Calculations on the decomposition of adsorbed Al(CH3CH(CH3)O)(C2H5) to adsorbed Al(C2H5) and CH3CH(CH3)O fragments on the Al-terminated (110) surface of γ-TiAl with rev-vdW-DF2 yield an Al–O distance in the transition state, breaking bond of 2.92 Å, an absolute value of the transition-state imaginary frequency, frozen slab of 57 1/cm and an E_ZPE(TS) − E_ZPE(IS) of -0.02 eV.